Calculated properties

Compound & Symmetry & Case & Functional & Result \\
\hline
ordered Hf0.75Zr0.25O2 & R-3m, no. 166 & - & MACE-MPA-0+D3(BJ) (machine-learned potential) & lowest optical phonon at the zone centre (negative if imaginary) 78.03 cm⁻¹ \\
TaNb5C6 & R32, no. 155 & - & PET-OMat-S (machine-learned potential) & bulk modulus 219 GPa \\
AlHf2NbO8 & I-4m2, no. 119 & -0.8% biaxial strain in the (001) plane & HSE06+BSE & reflectance at 589 nm 13.74 %; refractive index at 589 nm 2.178 \\
V5MoC4 & P4/m & - & HSE & formation energy -0.4 eV per atom \\